DFT results

According to PBE0-D3(BJ)//ωB97X-D3(BJ), the insertion reaction In(CH3)3 + SiH2 → In(SiH2CH3)(CH3)2 in the gas phase has a ΔH_rxn at 298 K of -285.7 kJ/mol. At the r²SCAN-D4//PBE0-D3(BJ) level, the gas-phase reaction Zr(OMe)4 + NH3 → Zr(NH2)(OMe)3 + MeOH (remark: not checked against measurements) shows an enthalpy of reaction at 298 K of 78.6 kJ/mol. At the r²SCAN+rVV10//PBE0-D3(BJ) level, the gas-phase reaction C6H6 → cyclo[CCCHCHCHCH] + H2 (remark: not checked against measurements) shows an enthalpy of reaction at 298 K of 392.6 kJ/mol. At the PBE0-D3(BJ)//ωB97X-D3(BJ) level, the protolysis reaction RhCl(CO)2(g) + (CH3)2NNH2(g) → Rh(CH3N(CH3)NH)(CO)2(g) + HCl(g) (remark: the same calculation in ωB97M-V missed its lab check on transition metals' reaction enthalpies) shows a ΔH_rxn at 298 K of -15.2 kJ/mol. According to PBE0-D3(BJ)//ωB97X-D3(BJ), the bimolecular gas-phase exchange WCl6 + AlH3 → WHCl5 + AlH2Cl (remark: not checked against measurements) has a ΔH_rxn at 298 K of -78.8 kJ/mol. At the optB88-vdW//PBE0-D3(BJ) level, the gas-phase reaction Ti(CH3)Cl3 → TiCl3 + CH3 shows an enthalpy of reaction at 298 K of 246.3 kJ/mol. At the ωB97M-V//ωB97X-D3(BJ) level, the gas-phase reaction MoO2Br2 + Si(CH3)(OSiH3)3 → MoO2(CH3)Br + SiBr(OSiH3)3 (second reactant: a molecular model of a methyl; surface modeled: a low-k organosilicate) (remark: not checked against measurements) shows a ΔH_rxn at 298 K of 37.8 kJ/mol, a molar Gibbs energy change on reaction at 100 °C and a pressure of 1 bar of 28.9 kJ/mol, a molar Gibbs energy change on reaction at 200 °C and a pressure of 1 bar of 27.0 kJ/mol, a molar Gibbs energy change on reaction at 300 °C and a pressure of 1 bar of 25.1 kJ/mol and a molar Gibbs energy change on reaction at 400 °C and a pressure of 1 bar of 23.2 kJ/mol. According to ωB97M-V//ωB97X-D3(BJ), the gas-phase reaction Si(OCH3)3(CH2CH2CH3) + cyclo[NHSiH2NHSiH2] → Si(OCH3)2(CH2CH2CH3)(cyclo[NSiH2NHSiH2]) + CH3OH (second reactant: a molecular model of a silazane ring of two Si; surface modeled: silicon nitride) (remark: not checked against measurements; a structure keeps a stray imaginary mode) has a ΔH_rxn at 298 K of 14.8 kJ/mol, a molar Gibbs energy change on reaction at 100 °C and a pressure of 1 bar of 18.4 kJ/mol, a molar Gibbs energy change on reaction at 200 °C and a pressure of 1 bar of 19.8 kJ/mol, a molar Gibbs energy change on reaction at 300 °C and a pressure of 1 bar of 21.3 kJ/mol and a molar Gibbs energy change on reaction at 400 °C and a pressure of 1 bar of 22.9 kJ/mol. At the CCSD(T)//PBE0-D3(BJ) level, the gas-phase reaction TiCl3(OEt) → TiHCl3 + MeCHO (remark: not checked against measurements) shows an enthalpy of reaction at 298 K of 258.8 kJ/mol. At the ωB97M-V//PBE0-D3(BJ) level, the gas-phase reaction BHBr2 → BBr2 + H (remark: not checked against measurements) shows an enthalpy of reaction at 298 K of 439.0 kJ/mol. At the optB88-vdW//PBE0-D3(BJ) level, the gas-phase reaction MoO2I → MoOI + O (remark: not checked against measurements) shows an enthalpy of reaction at 298 K of 674.8 kJ/mol. At the rev-vdW-DF2//PBE0-D3(BJ) level, the gas-phase reaction Al(EtCp)I2 → Al(CH3)I2 + cyclo[C(CH2)CHCHCHCH] (remark: not checked against measurements) shows an enthalpy of reaction at 298 K of 139.0 kJ/mol.